| Compound | System | Theory | Rise of the C (at 3.26 fs) [Å] | Rise of the C (at 6.99 fs) [Å] | Rise of the C (at 11.15 fs) [Å] | Rise of the C (at 16.76 fs) [Å] | Rise of the C (at 23.16 fs) [Å] | Rise of the C (at 29.9 fs) [Å] |
|---|---|---|---|---|---|---|---|---|
| bare 4H-SiC(11-20) | recoil ejection of C from the surface, single trajectory, C bonded to 4 Si atoms of the slab and 1.56 Å lower than the highest atom, given 17.77 eV of kinetic energy along the outward normal, 1.07 nm² supercell, T = 0 K | r²SCAN molecular dynamics | 0.54 | 1.05 | 1.52 | 2.02 | 2.52 | 3.02 |